Calculated properties

Mo3Sb7 (Im-3m), P substituting for Sb (7-fold site), 1 in 28
functional: DFT-LDA
remark: doubtful: it includes the strain energy of another functional's geometry
substitution energy: -0.11 eV

WMoO6 (P4mm), Ta substituting for Mo, 1 in 4
functional: r2SCAN meta-GGA
remark: doubtful: it includes the strain energy of another functional's geometry
substitution energy: -1.49 eV

Hf₄TaS₆Te₄ (P-3m1, No. 164), Cl atom occupying a Te lattice site (site 2 of 2), 1 of 16 replaced
functional: r2SCAN+D3(BJ)
substitution energy: -1.33 eV

Hf₅C₃N₂ (C2/m, No. 12), O atom occupying a C lattice site (site 1 of 2), 1 of 9 replaced
functional: DFT (PBEsol)
remark: doubtful: it includes the strain energy of another functional's geometry
substitution energy: -3.68 eV

Zr4CdSnC2 (P-6m2), Pb substituting for Sn, 1 in 4
functional: DFT (PBEsol)
remark: doubtful: it includes the strain energy of another functional's geometry
substitution energy: 0.52 eV

Cd₂Sn₂AsP₃ (C2, No. 5), Zn atom occupying a Cd lattice site, 1 of 8 replaced
functional: r2SCAN meta-GGA
substitution energy: -0.20 eV

baddeleyite-type NbNO (P2₁/c, No. 14), F atom occupying an O lattice site, 1 of 8 replaced
functional: DFT (PBE)
remark: doubtful: it includes the strain energy of another functional's geometry
substitution energy: -0.05 eV

M-type lutetium tantalate (C2/c, No. 15), W atom occupying a Ta lattice site, 1 of 4 replaced
functional: LAK
remark: doubtful: it includes the strain energy of another functional's geometry
substitution energy: 3.73 eV

Ni4AlAs3 (P-6m2), Ge substituting for Al, 1 in 4
functional: DFT (PBEsol)
substitution energy: 0.08 eV

NbWS2Se2 (P-6m2), I substituting for Se, 1 in 8
functional: vdW-DF
remark: doubtful: it includes the strain energy of another functional's geometry
substitution energy: 0.83 eV

Al2O3 (R3m), Si substituting for Al (5-fold site), 1 in 14
functional: r2SCAN meta-GGA
substitution energy: 4.92 eV

SnPtS₄ (P-3m1, No. 164), Bi atom occupying a Sn lattice site, +2% biaxial strain in the (0001) plane, 1/4 doping
functional: PET-OMAD-S+D3(BJ) (machine-learned potential)
substitution energy: 1.01 eV

RbKTiCl₆ (F-43m, No. 216), vanadium atom occupying a Ti lattice site, 1 of 4 replaced
functional: SevenNet-0 (machine-learned potential)
substitution energy: 2.19 eV

Hf₂AuCuSi₄ (P-4m2, No. 115), Ag atom occupying a Cu lattice site, 1 of 4 replaced
functional: DFT (PBEsol)
substitution energy: 0.82 eV

SnSi₂Ge₃ (P3m1, No. 156), Al atom occupying a Sn lattice site, 1 of 4 replaced
functional: DFT (PBE)
substitution energy: -0.28 eV

YIn₃N₄ (Pm-3m, No. 221), Se atom occupying a N lattice site (next to 4 In and 2 Y), 1 of 16 replaced
functional: MACE-MPA-0 (machine-learned potential)
substitution energy: 1.50 eV

Ti₇Nb₃Si₆ (P-62m, No. 189), Sc atom occupying a Ti lattice site (15-fold site), 1 of 14 replaced
functional: r2SCAN meta-GGA
substitution energy: -0.07 eV

H-phase Ti₂AlN, W atom occupying a Ti lattice site, 1 of 16 replaced
functional: r2SCAN meta-GGA
substitution energy: 2.03 eV

Cu₂HgSiSe₄ (I-4, No. 82), B atom occupying a Si lattice site, 1 of 4 replaced
functional: DFT (PBEsol)
substitution energy: 1.16 eV

pyrochlore cadmium pyrotantalate, Bi atom occupying a Cd lattice site, 1 of 8 replaced
functional: SevenNet-l3i5 (machine-learned potential)
substitution energy: -0.13 eV

TiPtSe₂Te₂ (Pm, No. 6), S atom occupying a Se lattice site (next to 1 Pt and 2 Ti), 1 of 8 replaced
functional: r2SCAN+D3(BJ)
substitution energy: -0.31 eV

Al₃PSb₂ (Cm, No. 8), Sn atom occupying a P lattice site, 1 of 5 replaced
functional: PW91
remark: doubtful: it includes the strain energy of another functional's geometry
substitution energy: 1.99 eV

HgO (P3221), Cl substituting for O, under -0.75% of biaxial strain in the (0001) plane, 1 in 12
functional: MACE-MPA-0+D3(BJ) (machine-learned potential)
substitution energy: 0.63 eV

beta-molybdenum disilicide (P6₂22, No. 180), Nb atom occupying a Mo lattice site, 1 of 9 replaced
functional: DFT (PBE)
remark: doubtful: it includes the strain energy of another functional's geometry
substitution energy: -0.23 eV

MoRe2Se4 (P1), W substituting for Re (site 2 of 4), 1 in 8
functional: PET-OMat-S (machine-learned potential)
substitution energy: -0.22 eV

LiHg₃ (P6₃/mmc, No. 194), Mg atom occupying a Li lattice site, +1.2% biaxial strain in the (0001) plane, 1/6 doping
functional: DFT (PBEsol)
substitution energy: 0.29 eV

MoRe₃S₄Te₄ (R3m, No. 160), Bi atom occupying a Mo lattice site, 1 of 4 replaced
functional: r2SCAN+D3(BJ)
remark: doubtful: it includes the strain energy of another functional's geometry
substitution energy: 3.56 eV

defect chalcopyrite zinc thiogallate, Cl atom occupying a S lattice site, 1 of 20 replaced
functional: r2SCAN meta-GGA
substitution energy: 1.31 eV

PdNiZn₂ (Pmmm, No. 47), Fe atom occupying a Pd lattice site, 1 of 8 replaced
functional: PET-OMat-S (machine-learned potential)
substitution energy: 1.67 eV

Si₂GeO₆ (C2, No. 5), Al atom occupying a Ge lattice site, 1 of 4 replaced
functional: PET-OMat-S (machine-learned potential)
substitution energy: -2.00 eV

TiTaC₂ (R-3m, No. 166), P atom occupying a C lattice site, 1 of 14 replaced
functional: DFT (PBEsol)
substitution energy: 1.38 eV

HfZrN₂ (P-6m2, No. 187), vanadium atom occupying a Zr lattice site, 1 of 9 replaced
functional: DFT (PBEsol)
substitution energy: 2.18 eV